We ran ωB97M-V/SMD//B3LYP-D4 on the intermediate in the aqueous cleavage of the Ge-H bond of GeH2(SiH3)-H (a cluster model of SiGe) by NH2O⁻ (3 further explicit waters, etchant at 1 mol/L, associative path; at this point: adduct) and found that its Wiberg bond order (WBO) of the germanium–hydrogen bond to the leaving group is 0.75, its IAO atomic charge at the Ge centre is 0.35 e, its IAO charge q(H) of the leaving atom is -0.26 e and its WBI(Ge–O, new bond) is 0.27.